Calculated properties

r2SCAN gives the (2 0 1) surface of CaZn2F6 (calcium zinc fluoride) (Pnma, no. 62) a surface formation energy of 0.61 J/m². PBEsol gives intermetallic SrIrIn2 (Cmcm, no. 63) a surface energy γ of the lowest-energy face in its most stable termination of 0.60 J/m² and a WF of the most easily formed facet in its most stable termination of 2.42 eV. Experiment gives SnCdAg2S4 (orthorhombic, Cmc21) a density of 4.9521 g/cm³ (X-ray density). HSE06 gives kesterite SnCdAg2S4 a calculated smallest valence-to-conduction band separation at the same k-point of 1.54 eV, a calculated band gap with SOC of 1.53 eV, a ρ of 4.80 g/cc and an E_compound − E_competing phases of -22 meV atom⁻¹. r2SCAN predicts that the (10-10) surface of ordered Hf0.25Zr0.75 (P63/mmc, no. 194) has a WF of 3.73 eV.